Calculated properties

| crystal | symmetry | functional | θ$_D$^el [K] |
|---|---|---|---|
| Cs$_2$Pd$_2$CoS$_4$ | Fmmm, orthorhombic | DFT-PBEsol | 148.7 |
| TbSc4 | Fmmm | PET-OMat-S (machine-learned potential) | 247.1 |